| Crystal | Symmetry | Case | Method | Remark | Result |
|---|---|---|---|---|---|
| Sc3Al5O12 | Ia-3d | at 600 K | r2SCAN | - | lattice thermal conductivity κ_L 3.6 W/m-K; κ_L (isotopically pure) 3.7 W/m-K; lattice thermal conductivity of a polycrystal with 100 nm grains 3.3 W/m-K; phonon thermal diffusivity D_ph 0.97 mm²/s; volumetric heat capacity at constant volume 3.73 MJ/(m³ K); heat-capacity-weighted anharmonic linewidth (% of frequency) 5.8 |
| MgB2C2 | Cmce | electrons in the conduction band | r²SCAN + SOC | The undoped crystal's own electrons and holes change the coefficient by 10 μV/K or more up to 10¹⁸ per cm³ at 900 K, and the second set's often at heavier doping and lower temperature too. Those values hang on the gap, and on giving electrons and holes the same relaxation time. r2SCAN usually makes a gap too narrow. HSE06 gives these bands a gap of 1.85 eV | maximum S²σ/τ at 300 K for abs(S) ≥ 100 μV/K 18 ×10¹⁰ W/(m K² s) |